Computed values

r²SCAN+rVV10 gives the reaction O-Hf(NEtMe)3* + H2O + H2O → O-Hf(NEtMe)2(OH)* + HNEtMe + H2O (co-reactant's ligand exchange; following O-H* + Hf(NEtMe)4 → O-Hf(NEtMe)3* + HNEtMe; the grafted Hf is bonded to one O and one OH of the surface) on α-cristobalite SiO2(101) with 4.9 Q3 silanols (single Si-OH) per nm² (surface supercell of 1.63 nm²) (remark: not checked against measurements) a co-adsorption energy of both molecules before reaction, negative if bound of -1.33 eV, an E_rxn (separated products vs. separated reactants) of -0.41 eV, a reaction energy at the most stable site found, from separated reactants to separated products of -0.62 eV, a product-complex energy relative to the separated reactants (products adsorbed, not yet desorbed) of -1.60 eV and a desorption energy E_des of both volatile products of 1.19 eV.
rev-vdW-DF2//r²SCAN+rVV10 gives the etch step (*Si)SiF3 + HF(g) + NH3(g) → *SiH + NH3(g) + SiF4(g) (HF breaking the last Si-Si back bond, with NH3 as the proton's relay; once the site has reacted with 2 HF) on H-Si(110) surface with each top Si atom singly terminated (in-plane cell area of 1.25 nm²) (remark: not checked against measurements) a co-adsorption energy of the two reactant molecules (negative if bound) of -0.92 eV.
HSE06-D3(BJ)//r²SCAN+rVV10 with a ωB97M-V cluster correction predicts that the etch step (*N)2(*NH)Sn(NH2) + HF(g) + H2O(g) → (*N)2(*NH)SnF + H2O(g) + NH3(g) (HF replacing NH2, with H2O as the proton's relay; Sn in place of the reacting Si atom) on (0001)-oriented β-Si3N4 covered by NH2 and NH species at respective areal densities of 6.0 and 6.0 per nm² (in-plane cell area of 1.50 nm²) (remark: not checked against measurements) has a co-adsorption energy of the two reactant molecules (negative if bound) of -1.28 eV, an energy of reaction for infinitely separated reactants and products of -0.59 eV, an adsorbed product complex energy with respect to the isolated reactants of -1.47 eV and a combined desorption energy of the two volatile products of 0.88 eV.